DFT results

WO9S2 (#14) was studied in r2SCAN+rVV10, where its elastic modulus c44 equals 21.8 GPa, its elastic modulus c55 equals 15.8 GPa, its elastic modulus c66 equals 14.4 GPa, its elastic modulus c15 equals 0.8 GPa, its elastic modulus c25 equals 2.6 GPa and its elastic modulus c35 equals -8.2 GPa.
Within r2SCAN+rVV10, K2TeCl5 (#63) is found to have an average QTAIM atomic volume of K of 21.5 Å^3, an average QTAIM atomic volume of Te of 22.4 Å^3 and an average QTAIM atomic volume of Cl of 34.7 Å^3.
SnRh2La2 (#71) was studied in DFT-r2SCAN, where its atomic volume equals 23.5 A^3/atom.
Within DFT-r2SCAN, ScTiIr2 (P4/mmm) is found to have an ε″ (interband, 3 eV) of 16 and an ε″ (interband, 5 eV) of 15.
Within DFT-r2SCAN, GaIr2LaP (#129) is found to have a zz component of the La electric-field-gradient tensor in its principal axis system of 7.39 ×10²¹ V/m², a (V_xx − V_yy)/V_zz at the La site of 0.00, a magnitude of e²qQ/h at the La site of 36.8 MHz, a highest NQR transition frequency for La of 7.89 MHz, a zz component of the Ga electric-field-gradient tensor in its principal axis system of -2.79 ×10²¹ V/m² and a (V_xx − V_yy)/V_zz at the Ga site of 0.00.
Within DFT-r2SCAN, AlGa6 (#125) is found to have a width of the hyperbolic frequency range of 0.00 eV and a ⟨ε_2^inter⟩ (800–2500 nm) of 98.
Within DFT-HSE06, NiGeF4 (Pmn21) is found to have a computed E_gap of 5.12 eV.
PdGeSe (#29) was studied in DFT-HSE06, where its computed E_gap equals 0.00 eV.